| formula | symmetry | case | method | remark | result |
|---|---|---|---|---|---|
| BN | F-43m | Si on N's site at the intrinsic stacking fault on (111), charge -1 | r2SCAN | not checked against measurements | dopant segregation energy at the site closest to the fault plane, taken from the side of the polar fault with the lower dopant energy, negative values meaning segregation is favored -0.180 eV |
| ZnO | P6_3mc, hexagonal | substitutional Hg solute on the Zn site at the (0001) deformation fault (I2), charge 0 | r2SCAN | not checked against measurements | segregation energy at the site closest to the fault plane (negative = bound) -0.065 eV; change in fault energy per 1% of sites, estimated for a dilute random solid solution -0.5 mJ/m² |
| SiC | P6_3mc, hexagonal | Ti_Si at the (0001) double Shockley stacking fault (2SSF) of type (6,2), 4H polytype, Zhdanov numbers counted towards the Si face, charge 0 | HSE06 on r2SCAN geometries (VASP) | not checked against measurements | ΔE_seg = E(site nearest fault plane) − E(bulk cubic site) 0.083 eV; minimum segregation energy over sites near the fault (with respect to the cubic site in the bulk, negative for attraction) 0.078 eV |
| substitutional I at a top-layer Si site of Co/Si-terminated CoSi(100) | - | I relaxes off the site | RPBE on rescaled rev-vdW-DF2 geometries | the same calculation in rev-vdW-DF2 missed its lab check on pure metals | E_seg (vs. equivalent site 4.4 Å deep, negative when this site is preferred) -5.73 eV |
| Mo in place of one Co atom 0.7 Å below the Si-terminated CoSi2(111) surface | - | - | RPBE on rescaled rev-vdW-DF2 geometries | the same calculation in rev-vdW-DF2 missed its lab check on pure metals; the thin clean slab is slightly more stable with its upper planes slid; reference state: a whole plane shifted sideways, so it may depend on the slab's size | E_seg (vs. equivalent site 3.8 Å deep, negative when this site is preferred) -0.62 eV |
| GaSb | F-43m, cubic | vacant Sb site at the coherent twin boundary lying on the (111) plane, a rotation twin, charge +1 | HSE06 on r2SCAN geometries | not checked against measurements | dopant segregation energy at the site closest to the fault plane, taken from the side of the polar fault with the lower dopant energy, negative values meaning segregation is favored -0.044 eV |
| Ag | Fm-3m, cubic | substitutional P on the Ag site at the (111) intrinsic stacking fault | r2SCAN (VASP) | not checked against measurements | segregation energy at the site closest to the fault plane (negative = bound) -0.044 eV |
| CdTe | F-43m, cubic | substitutional Hg solute on the Cd site at a coherent (111) twin boundary, a rotation twin, charge 0 | r2SCAN | not checked against measurements | segregation energy at the site closest to the fault plane (negative = bound) 0.002 eV; segregation energy at the lowest-energy site near the fault (negative = bound) 0.001 eV; change in fault energy per 1% of sites, estimated for a dilute random solid solution 0.1 mJ/m² |
| Au | Fm-3m, cubic | substitutional Mo solute on the Au site at a coherent (111) twin boundary | RPBE on r2SCAN geometries | not checked against measurements | segregation energy at the site closest to the fault plane (negative = bound) 0.061 eV; segregation energy at the lowest-energy site near the fault (negative = bound) 0.022 eV |
| CdS | P6_3mc, hexagonal | substitutional N solute on the S site at the (0001) deformation fault (I2), charge -1 | HSE06 on r2SCAN geometries | not checked against measurements | dopant segregation energy at the site closest to the fault plane, taken from the side of the polar fault with the lower dopant energy, negative values meaning segregation is favored 0.054 eV; minimum segregation energy over sites near the planar fault, for the side of the polar fault on which the defect has the lower energy, negative if bound to the fault 0.020 eV |
| W | Im-3m, cubic | substitutional Pt on the W site at the maximum of the generalized stacking fault energy (GSFE) curve for 1/2[11-1] slip on the (112) plane | PBEsol on r2SCAN geometries | not checked against measurements | segregation energy at the site closest to the fault plane (negative = bound) -1.455 eV |
| GaN | P6_3mc, hexagonal | N-site P at an IDB* on the (10-10) plane, charge 0 | r2SCAN | not checked against measurements | segregation energy at the site closest to the fault plane (negative = bound) 0.187 eV; segregation energy at the lowest-energy site near the fault (negative = bound) -0.017 eV |